We ran DFT-r2SCAN on YTi2N3 [I4/mmm] (remark: without LO-TO splitting) and found that its highest Γ-point phonon frequency is 607 cm⁻¹.

When CrMo$_{2}$S$_{2}$Se$_{4}$ [P3m1] is calculated with rVV10 (remark: not the ground state; doubtful; without LO-TO splitting), the highest Γ-point phonon frequency is 429 cm⁻¹.

When InAcF$_{6}$ [R-3m] (at p = 8 GPa) is calculated with DFT-r2SCAN (remark: without LO-TO splitting), the highest Γ-point phonon frequency is 607 cm⁻¹.

We ran DFT-HSE06 on Y$_{2}$Se$_{3}$ (yttrium sesquiselenide) [C2/m] ((001) biaxial strain, ε = +3%) (remark: without LO-TO splitting) and found that its highest Γ-point phonon frequency is 217 cm⁻¹.

We ran DFT-r2SCAN on Sc3SnTe2 [Immm] (remark: without LO-TO splitting) and found that its highest Γ-point phonon frequency is 215 cm⁻¹.

When GaAl2N2P [P3m1] is calculated with DFT-PBEsol (remark: without LO-TO splitting), the highest Γ-point phonon frequency is 696 cm⁻¹.

We ran DFT-PBEsol on Al$_{2}$MgGeO$_{6}$ [R3] (constrained to the MgAl$_{2}$SnO$_{6}$ lattice) (remark: without LO-TO splitting) and found that its highest Γ-point phonon frequency is 652 cm⁻¹.

We ran DFT-r2SCAN on GaCuRu [P4/nmm] (remark: without LO-TO splitting) and found that its highest Γ-point phonon frequency is 253 cm⁻¹.

We ran DFT-PBEsol on CuMgF$_{4}$ [P2$_{1}$/c] (constrained to the MgAgF$_{4}$ lattice) (remark: without LO-TO splitting) and found that its highest Γ-point phonon frequency is 466 cm⁻¹.

When Zr$_{2}$Nb [P6/mmm] (constrained to the HfZr$_{2}$ lattice) is calculated with DFT-PBEsol (remark: without LO-TO splitting), the highest Γ-point phonon frequency is 154 cm⁻¹.

We ran rVV10 on C$_{2}$H$_{3}$AuClN [P2$_{1}$/m] (remark: without LO-TO splitting) and found that its highest Γ-point phonon frequency is 3023 cm⁻¹.

When CdLa2SiO6 [R-3] (on the lattice of MgLa2SiO6) is calculated with DFT-PBEsol (remark: without LO-TO splitting), the highest Γ-point phonon frequency is 850 cm⁻¹.